First-principles data

With scalar-relativistic PBE0, we obtain for a single gas-phase pair of neutral Kr and Au atoms (lowest electronic state found, classical scattering by the repulsive part of the potential, by centre-of-mass energy) (remark: not checked against measurements) a momentum-transfer cross section (at 100 eV) of 5.10 Å², a momentum-transfer cross section (at 300 eV) of 3.32 Å², a momentum-transfer cross section (at 1000 eV) of 1.91 Å² and a momentum-transfer cross section (at 3000 eV) of 1.05 Å².